Simulation summary

Crystal & Symmetry & Method & Remark & Result & lab value \\
\hline
FeZrF$_{6}$ & #71 & PBEsol+U+V (U and V by linear response) & - & PBEsol+U+V band gap 5.66 eV & - \\
Cs$_{2}$KU$_{2}$Si$_{4}$O$_{14}$ & #65 & r2SCAN & the magnetic order is undecided & net magnetic moment μ 0.13 μB per atom & - \\
KPtSi3 & I4mm & r2SCAN & - & mass per unit volume 5.69 g/cm³; cohesive energy 4.38 eV/atom; density of states at the Fermi energy 0.412 per eV per atom & - \\
ThUF9 & P422 & r²SCAN+U & the magnetic order is undecided & largest atomic magnetic moment 0.87 μB; saturation magnetisation μ_0M_s 0.08 T; energy by which FM order is favored over the best competing order 0.0 meV per magnetic atom & - \\
infinite-layer SrCuO$_{2}$ & - & HSE06 & - & ΔE$_{f}$ -1.77 eV/atom & - \\
Cs$_{2}$Ca$_{3}$SnSb$_{4}$ & #132 & PBE & - & mass per unit volume 3.81 g/cm³; E$_{hull}$ (compound itself excluded from the hull) 71 meV atom⁻¹; cohesive energy 2.77 eV/atom & - \\
LiFePt$_{2}$ & #123 & PBE & - & atomic volume 13.7 Å3/atom & - \\
CaMgS$_{2}$ & #10 & r²SCANh & - & ΔE$_{f}$ -1.98 eV/atom & - \\
Bi$_{4}$TeS$_{2}$ & #160 & PBEsol & - & net magnetic moment μ 0.00 μB per atom & - \\
InCr$_{2}$TaO$_{8}$ & #44 & r2SCAN & - & atomic volume 10.9 Å3/atom & - \\
Zr$_{3}$Zn & #221 & r2SCAN & - & shear elastic modulus 49 GPa; E-modulus 126 GPa & - \\
NeCs$_{2}$SiF$_{6}$ & #225 & r²SCAN0 & - & computed direct band gap 10.91 eV; mass per unit volume 4.01 g/cm³; E$_{hull}$ (compound itself excluded from the hull) 1 meV atom⁻¹ & - \\
Ca(N$_{3}$)$_{2}$ & #70 & r2SCAN & - & mass per unit volume 2.24 g/cm³; cohesive energy 4.60 eV/atom & density = 2.2 g/cm³ \\
Lu$_{12}$Ni$_{5}$Zn$_{2}$ & #44 & r2SCAN & - & mass per unit volume 10.09 g/cm³; E$_{hull}$ (compound itself excluded from the hull) 46 meV atom⁻¹; cohesive energy 4.40 eV/atom; density of states at the Fermi energy 0.95 per eV per atom & - \\
AcBiFe$_{2}$O$_{6}$ & #26 & HSE06 & - & computed VBM–CBM gap 3.85 eV & - \\
NiMnF$_{4}$ & #26 & r²SCAN+U & - & ΔE$_{f}$ -2.57 eV/atom & - \\